Simulation summary

We ran r2SCAN on HSE06 geometries on the B-Si pair (B_Al–Si_Al) in wurtzite aluminum nitride [P6₃mc] (charge 0, spin 1/2, about C1 symmetry, nucleus: Al with 4 N at 1.88 to 1.94 Å and 1 B at 2.46 Å, 2.46 Å from the atom with the most spin) (remark: the isotropic part lacks core polarization) and found that its a_iso(²⁷Al) is -11.6 MHz and its ²⁷Al anisotropic hyperfine constant b (A∥ = a + 2b) is 6.13 MHz.
When the Hf-Zr pair (Hf_Al–Zr_Al) in α-aluminum oxide [R3̄c] (charge +1, spin 1/2, about C3 symmetry, nucleus: Al with 6 O at 1.81 to 2.01 Å, 3.65 Å from the atom with the most spin, mean of 3 alike) is calculated with HSE06 (remark: the isotropic part lacks core polarization), the a_iso(²⁷Al) is 3.19 MHz and the ²⁷Al anisotropic hyperfine constant b (A∥ = a + 2b) is 0.38 MHz.